Simulation summary

compound  symmetry  case  functional  remark  result
potassium- and Nb-codoped perovskite BaTiO3 (1 K for Ba, 1 Nb for Ti, 8 f.u.)  -  stress-free SQS, one configuration, sp. gr. Cm, pseudocubic c ≥ b ≥ a  GGA-PBEsol  not checked against measurements; the cell is polar, so this may be a frozen ferroelectric's response; includes local shifts around the defects  P_ion (formal charges) 21.4 μC/cm2
the Σ3 (110) twist grain boundary in bcc Mo  -  pulled along its normal at 0 K with the lateral lattice held, 39-site bicrystal 2.7 Å across at its narrowest with boundaries 15 Å apart, 450 eV cutoff, strain counted from the clean bicrystal's length, tension positive  RPBE  not fully relaxed  σ_n at ε = 19.5% 23.5 GPa; σ_n at ε = 21% 25.4 GPa
gas-phase ligand exchange Ir(acac)(cod) + SiH(CH3)3 → IrH(cod) + Si(CH3)3(OC(CH3)(CHC(CH3)(O)))  -  acac: acetylacetonate, cod: 1,5-cyclooctadiene  ωB97X-D3(BJ)  -  ΔS_TS (298 K, 1 bar, singlet, step 2 of 2, vs. separated reactants) -194.1 J/(mol K); ΔZPE‡ relative to separated reactants (singlet path, step 2 of 2) 5.0 kJ mol⁻¹
wurtzite ZnO doped with Y (4.17% of cation sites), charge-compensated by cation vacancies (2.08% of cation sites)  -  zero pressure, one Zn45Y2O48 SQS  HSE  not checked against measurements  static relative permittivity ε_r normal to c at constant strain 8.64; c-axis static dielectric constant, strain-clamped 9.85
ordered Mg0.125Zn0.875Se  F-43m  Ca substitutional on Mg (CaMg), ordered alloy  DD-RSH-CAM  a charge may not be stable  (2+/0) defect level above the top of the valence band 0.15 eV; (2+/0) defect level below the bottom of the conduction band 3.05 eV
amorphous mixed oxide of indium, gallium and zinc in the atomic proportions 2:1:1  -  O atom (bonded to 3 In and 1 Zn; 3.43 Å from the defect) at an O vacancy holding one H (charge +1; as H on metal; the missing O was bonded to 1 In and 2 Ga; nearest metals Ga at 1.7 Å, Ga at 2.2 Å, In at 2.3 Å, In at 3.0 Å and Zn at 3.4 Å)  r²SCAN  not checked against measurements; a learned potential made the glass; without the cell's charged background, about 0.2 eV higher per unit of positive charge; with the core hole its sign may differ  initial-state O 1s core-level shift (CLS) from the mean O binding energy in the defect-free film 0.01 eV; defect-induced initial-state shift in the O 1s binding energy of the same atom 0.02 eV
insertion reaction SiH3N(CH3)2 + GeH2 → CH3N(CH3)SiH2GeH3 in the gas phase  -  -  transition-state theory with Eckart tunneling on PBE0-D3(BJ)//ωB97X-D3(BJ)  the same calculation in ωB97M-V missed its lab check on rates; part of the path wasn't followed, so the barrier may be higher; overstated, as the saddle lies below the reactants; may be far slower at low pressure  log10 of the high-pressure-limit rate constant (cm³ molecule⁻¹ s⁻¹) at 100 °C -9.4; log10 of the high-pressure-limit rate constant (cm³ molecule⁻¹ s⁻¹) at 200 °C -9.4; log10 of the high-pressure-limit rate constant (cm³ molecule⁻¹ s⁻¹) at 300 °C -9.4; log10 of the high-pressure-limit rate constant (cm³ molecule⁻¹ s⁻¹) at 400 °C -9.5
amorphous In-Ga-O with In:Ga = 1:1  -  Ga atom (bonded to 5 O; 3.43 Å from the defect) at an O vacancy holding one H (charge +1; as H on metal; the missing O was bonded to 2 In and 2 Ga; nearest metals Ga at 2.1 Å, In at 2.2 Å, Ga at 2.4 Å, In at 2.9 Å and In at 3.4 Å)  HSE06 on r²SCAN geometries  such values missed their lab check; a learned potential made the glass; the structure isn't a minimum in HSE06  ⁷¹Ga NMR quadrupolar coupling parameter C_Q 7.6 MHz
Si3N4  P31c  α-Si3N4-type structure, in tension along [10-10], other stresses relaxed  RPBE  -  Cauchy stress at 15% tensile strain 45.1 GPa; Cauchy stress at 16.9% tensile strain 47.2 GPa; Cauchy stress at 17.5% tensile strain 47.1 GPa; Cauchy stress at 18.1% tensile strain 46.8 GPa; Cauchy stress at 18.8% tensile strain 39.5 GPa
reaction NiCp(NO)* → Ni(cyclo[CCHCHCHCH])(NO)* + H* on Ni/Si-terminated NiSi(111) precovered with 5.2 CH3 per nm²  -  1.16 nm² surface supercell  rev-vdW-DF2  this method missed its lab check on clean surfaces' barriers; the layer rearranges into a higher form than its reference, and a lower one may exist; an adsorbed state may be short-lived; the barrier may be too high, as the path starts above the reactants' lowest state  E_TS − E_IS, with the adsorbed reactant as initial state 1.85 eV
Ge (Fd-3m) with Se on 3.12% of the Ge sites (1.4×10²¹ cm⁻³)  -  periodic array of neutral dopants, at the undoped r2SCAN lattice, no spin-orbit coupling, conduction band edge taken at L  HSE06 on r²SCAN geometries  not checked against measurements; its carriers are neither clearly free nor bound  VBM energy of the doped crystal relative to the pristine VBM, after alignment at the host cores -0.192 eV; spectral weight retained by the valence band edge 93 %; Se contribution to the valence band maximum 3.3 %
Co(0001) (clean surface)  -  C atom (bonded to 2 H and 2 C; one of 2 alike) of intact adsorbed BuNH2, adsorbate coverage of 1.19 per nm²  RPBE ΔSCF on r²SCAN+rVV10 geometries  not checked against measurements; the hole is probably overscreened in this small cell  core-level C 1s binding-energy shift (relative to C bonded to 2 H and 2 C in gaseous BuNH2, a mean over 2 such atoms, after adding the adsorbate-free surface's work function) -0.62 eV